Simulation summary

Task: estimate the HSE result for a cubic perovskite lanthanum aluminium oxide(100) slab (outermost layer half a plane of LaO, subsurface AlO2, from the bulk band edges).
Answer: E_vac − E_VBM 4.8 eV

Q: What does r2SCAN with HSE06 band edges give for Mg on Li's site in Li6Ho(BO3)3 [P21/c] (site 4e at 0.22 0.21 0.87, in the growth that favours it most)?
A: The defect formation energy at the valence band maximum (q = +1) is -3.43 eV and the defect formation energy at the valence band maximum (q = -1) is 8.07 eV.

As measured, LaNbO4 (C2/c) has a density of 5.906 g/cm³ (monoclinic, powder, X-ray density, XRD unit cell).
Q: What does r²SCAN give for fergusonite LaNbO4 [C2/c]?
A: The E_hull is 0.0 meV/atom, the cohesion energy is 7.05 eV/atom and the mass per unit volume is 5.85 g/cm^3.

Q: What does r2SCAN+rVV10 give for hexagonal Ba3ScTe5 [P6_3/mcm]?
A: The d_NN(Sc–Te) is 2.96 angstrom, the d_NN(Ba–Te) is 3.43 angstrom and the shortest Te–Te bond length is 3.46 angstrom.

Task: estimate the r²SCAN result for a monoclinic LiCaGaN2(100) slab [P2_1/c] (outermost layer LiGa, subsurface N).
Answer: unoccupied surface-state position below the conduction band edge 0.80 eV and direction-averaged surface stress (tensile positive) 2.1 N/m

Q: What does r2SCAN with HSE06 band edges give for Cr on Mg's site in Mg4CdS5 [I-4m2] (site 4e at 0 0 0.4)?
A: The zero-phonon transition energy for electron capture by the q = +1 defect is 2.14 eV, the relaxation energy E_rel (electron capture, initial charge +1) is 0.54 eV, the ⟨ħω⟩ (e⁻ capture, initial q = +1) is 38 meV, the Huang–Rhys factor (lower bound) for electron capture in the +1 charge state is 13.9, the configuration-coordinate crossing-point barrier for electron capture by the +1 charge state is 1.21 eV and the peak photon energy emitted if electron capture by the +1 charge state is radiative is 1.61 eV.

Task: estimate the r2SCAN+rVV10 result for an orthorhombic ordered BaTe0.2Se0.8(105) slab [Immm] (outermost layer Ba5TeSe4, subsurface Ba5TeSe4, from the bulk band edges).
Answer: E_vac − E_VBM 4.5 eV

Q: What does r2SCAN+U give for the (010) surface of ZnNi4O5 [C2/m] (ending in ZnNi4O5 over ZnNi4O5, from the bulk band edges)?
A: The E_vac − E_VBM is 5.5 eV.

Q: What does r2SCAN with HSE06 band edges give for V_Sc in calcite-type scandium orthoborate [R-3c] (growth conditions giving the lowest defect formation energy)?
A: The defect formation energy at the valence band maximum (q = +1) is 6.25 eV, the defect formation energy at the valence band maximum (q = -2) is 9.97 eV and the defect formation energy at the valence band maximum (q = -3) is 12.25 eV.

Q: What does r2SCAN+rVV10 with HSE06 band edges give for P_i in rhombohedral K4BeP2 [R-3m] (growth conditions giving the lowest defect formation energy) (remark: further charges may be stable)?
A: The defect formation energy at the valence band maximum (q = 0) is 0.79 eV and the defect formation energy at the valence band maximum (q = -1) is 2.75 eV.

Q: What does r2SCAN with HSE06 band edges give for Ta_i in elemental silicon (Si)?
A: The luminescence band width at 300 K for capture of a hole by the defect with charge 0 is 0.20 eV.

Q: What does r²SCAN give for a CuAu-type copper indium disulfide(112) slab (outermost layer S, subsurface CuIn)?
A: The shift of the outer S atoms toward the vacuum, relative to the slab midplane is -0.01 angstrom.

Task: estimate the r2SCAN with HSE06 band edges result for Cl vacancy in BaCl2·H2O [Pnma] (site 4c at 0.4 0.25 0.38, in the growth that favours it most).
Answer: formation energy with the Fermi level at midgap 1.19 eV

Task: estimate the r2SCAN with HSE06 band edges result for V_N in monoclinic CsLiCN2 [P2/c].
Answer: (+/0) donor level above the valence band 3.21 eV, (+/0) donor level below the conduction band 0.81 eV, (0/-) acceptor level above the valence band 3.77 eV and (0/-) acceptor level below the conduction band 0.25 eV

Q: What does r2SCAN+rVV10 give for Ba2AsSe3Br [Pnma]?
A: The d_NN(As–Se) is 2.38 angstrom, the d_NN(Ba–Se) is 3.24 angstrom and the d_NN(Ba–Br) is 3.29 angstrom.

Task: estimate the r2SCAN+rVV10 with HSE06 band edges result for Li_Mg in rhombohedral ordered MgBr0.5Cl1.5 [R-3m] (at (0, 0, 0), Wyckoff 3a) (remark: further charges may be stable).
Answer: (0/-) acceptor level above the valence band 1.52 eV and (0/-) acceptor level below the conduction band 5.00 eV